α-cristobalite SiO2(101) slab with 4.9 single Si–OH groups per square nanometer of surface, reaction O-Ti(OtBu)3* + H2O → O-Ti(OH)(OtBu)2* + tBuOH (co-reactant's ligand exchange; following O-H* + Ti(OtBu)4 → O-Ti(OtBu)3* + tBuOH; the grafted Ti is bonded to one O of the surface), 1.63 nm² supercell by transition-state theory on RPBE//r2SCAN+rVV10 (remark: r2SCAN+rVV10 missed its lab check on barriers; a higher saddle may lie on the way) → lg(r/s⁻¹) per vacant site for reaction from the gas phase at 100 °C and 1 Torr -7.2, lg(r/s⁻¹) per vacant site for reaction from the gas phase at 200 °C and 1 Torr -5.4, lg(r/s⁻¹) per vacant site for reaction from the gas phase at 300 °C and 1 Torr -4.3, lg(r/s⁻¹) per vacant site for reaction from the gas phase at 400 °C and 1 Torr -3.4, log10 of the first-order rate constant in s⁻¹ for barrier crossing from the adsorbed state at 100 °C 0.0, log10 of the first-order rate constant in s⁻¹ for barrier crossing from the adsorbed state at 200 °C 2.5